At the DD-r2SCANH level, ZrP2O7 [Pnnm] shows a calculated largest eigenvalue gap in the neighborhood of the Fermi level of 8.553 eV and a calculated E$_{gap}$ (HOMO-LUMO) of 8.553 eV.